Compound  Symmetry  Theory  Computed DD-RSH-CAM direct–fundamental gap difference Eg,dir − Eg [eV]
cubic CdF2  -  DD-RSH-CAM with spin-orbit coupling  0.63
Sr4OF6  P4_2/nmc, no. 137  DD-RSH-CAM with spin-orbit coupling  0.00
ZrPbO3  Amm2, no. 38  DD-RSH-CAM with spin-orbit coupling  0.35
Ag2GeS3  Cmc2_1, no. 36  DD-RSH-CAM with spin-orbit coupling  0.17
GaGeO3  P-31m, no. 162  DD-RSH-CAM with spin-orbit coupling  0.05
hexagonal La2O2S  P-3m1  DD-RSH-CAM with spin-orbit coupling  0.42
Zn2PN3  Cmc2_1, no. 36  DD-RSH-CAM with spin-orbit coupling  0.89
BeCu2SiTe4  I-4, no. 82  DD-RSH-CAM with spin-orbit coupling  0.40
Ca2PbSi3O9  P-1  DD-RSH-CAM with spin-orbit coupling  0.01
NbAl3Sr3Si2O14  P321, no. 150  DD-RSH-CAM with spin-orbit coupling  0.05
AlInCu2SeS3  P1, no. 1  DD-RSH-CAM with spin-orbit coupling  0.00
GaZn3AgS5  P1, no. 1  DD-RSH-CAM with spin-orbit coupling  0.00
HfLiON  I4_1md, no. 109  DD-RSH-CAM with spin-orbit coupling  0.44
S  R-3, no. 148  DD-RSH-CAM  0.13
LaRhTeO6  P-31c  DD-RSH-CAM with spin-orbit coupling  0.19
AlZnON  Pmc2_1, no. 26  DD-RSH-CAM with spin-orbit coupling  0.47